First-principles data

formula & symmetry & functional & enthalpy of formation [eV atom⁻¹] \\
\hline
orthorhombic Ba₂Bi₂Zn & Cmc2₁, #36 & DFT-PBEsol & -0.73 \\